Calculated properties

When a film of AgMg(110) on Mo-terminated MoC(0001) is calculated with r²SCAN+rVV10, the interface separation energy is 2.92 J m-2, the min(W_sep, 2γ_metal) is 2.18 J m-2, the Young's contact angle is 0 degrees and the interface spacing is 2.43 Å.